rev-vdW-DF2 predicts that an ordered monolayer of the phosphonic acid C6H2F5O3P (R-PO(OH)2 → RPO3H* + H*, R = pentafluorophenyl, H* on a surface anion) on (-111) face of bare monoclinic ZrO2 (2.25 × 10¹⁴ molecules/cm², 1 per cell) (remark: this kind of calculation missed its lab check; such tilts were far too large; protons moved, so the layer isn't quite the equation's product) has a tilt of the tails from the surface normal of 14 degrees.